DFT results

amorphous In-Ga oxide (In:Ga = 1:1), In atom (neighbours O at 2.09, 2.14, 2.19, 2.26, 2.34 and 2.52 Å; nearest metal In at 3.13 Å; 2.22 Å from the defect) at an O vacancy (charge +2; the missing O was bonded to 4 In; nearest metals In at 2.1 Å, In at 2.2 Å, In at 2.2 Å, In at 2.2 Å and Ga at 3.4 Å); HSE06 on r2SCAN geometries (remark: such values missed their lab check, which had only other elements; a learned potential made the glass); ¹¹⁵In C_Q: 242 MHz; asymmetry parameter η of the electric field gradient tensor: 0.73
ScAl7N8 (scandium aluminum nitride) (space group Cm), Pt_i defect, an ordered alloy; DD-RSH-CAM (remark: a lower state may be missing; not converged with the cell's size; this method missed its lab check on levels); free-to-bound emission linewidth at 300 K (electron capture in charge state +1): 0.64 eV
an As dangling bond (backed by two Ga) with added SH near the interface of Al2O3 on As-terminated GaAs(001), 0.7 Å into the GaAs from interface 1, the upper As-terminated (001) face of GaAs against Al2O3; HISS (remark: one site in one model; a metastable level in HSE06; a lower structure may be missing; the passivant also bonds to other atoms; the same calculation in HSE06 missed its lab check); (+2/+1) charge transition level above the VBM of GaAs: 0.09 eV
bare Ti(0001), ordered monolayer of the amine C6H7N (R-NH2 → RNH2*, R = phenyl), 3.37 molecules per nm², 1 per cell; BEEF-vdW on rev-vdW-DF2 geometries (remark: not checked against measurements; r2SCAN+rVV10's magnetism here may be an artefact; a ring has leant over, and binds through its carbons; without spin, though the layer may be magnetic); reaction energy per molecule relative to the uncoated surface and gas-phase molecules (negative = favorable): -1.88 eV